Crystal & System & Theory & Remark & BE(Cl 2p3/2) relative to E_vac of the surface prior to adsorption (single-line experimental calibration) [eV] \\
\hline
bare (10-10)-oriented β-Si3N4 surface & Cl atom (bonded to B) of intact adsorbed BCl3, coverage 0.76 per nm² & PBEsol ΔSCF on r²SCAN+rVV10 geometries & its lab check passed, but had no case like this; at best metastable, as a reacted form is lower; a bond of the surface opens & 206.34 \\
OH-terminated α-cristobalite SiO2(101) bearing 4.9 single Si–OH groups per square nanometer & Cl atom (bonded to Al; accepting 2 H bonds from O) of intact adsorbed AlEt2Cl, coverage 0.61 per nm² & HSE06 ΔSCF on r²SCAN+rVV10 geometries & its lab check passed, but had no case like this & 204.56 \\
hydroxylated monoclinic HfO2(-111), with 2.3 terminal OH and 2.3 bridging OH per nm² & Cl atom (bonded to Si; accepting an H bond from O) of intact adsorbed SiMeCl3, coverage 0.76 per nm² & PBEsol ΔSCF on r²SCAN+rVV10 geometries & its lab check passed, but had no case like this; at best metastable, as a reacted form is lower & 204.07 \\